1. In4AlP2As3 (R3m): PBEsol (remark: doubtful: two programs disagree under PBEsol) lattice thermal conductivity along the c axis at 300 K 13.98 W/(m K)
2. Sr2GeSiN4 (I-4, tetragonal): HSE06 calculated band gap 4.7 eV
3. Al4P3As (P-4m2, tetragonal), biaxially strained by +1% in the (001) plane: PBEsol energy relative to the unstrained cell 1.553 meV/atom, mean in-plane stress, positive in tension 1.175 GPa
4. Mn-Sn compound Mn3Sn (Fm-3m, cubic): MACE-MPA-0 (machine-learned potential) (remark: not the ground state) lowest optical phonon at the zone centre (negative if imaginary) 117.0 cm⁻¹
5. Sr3TaN3 (Cmcm): PBEsol (remark: doubtful) mean electronic relative permittivity 7.436, long-wavelength refractive index (mean over directions) 2.727
6. indium gallium aluminum nitride InGa3Al2N6 (P-4m2, tetragonal): B3LYP calculated band gap 3.1 eV
7. manganese aluminum (Pm-3m, cubic), ε_biax = +2% in the (111) plane, all other strains zero: r2SCAN mean distance to the nearest neighbour 2.630 Å, shortest distance from Al to its first shell of neighbours 2.630 Å, longest distance from Al to its first shell of neighbours 2.677 Å
8. GaSeBr (P2_1/m, monoclinic): HSE06+D3 volume 30 Å³ per atom